Within DFT-HSE06, a sulfur-for-nitrogen substitution complexed with a manganese-for-gallium substitution in alpha-GaN (charge 0, spin 5/2, about Cs symmetry, nucleus: Ga with 3 N at 1.91 to 1.92 Å and 1 S at 2.23 Å, 3.72 Å from the atom with the most spin, mean of 2 alike) (remark: the isotropic part lacks core polarization) is found to have an isotropic ⁶⁹Ga hyperfine coupling a of 3.46 MHz and an axial ⁶⁹Ga hyperfine coupling b (A∥ = a + 2b) of 0.50 MHz.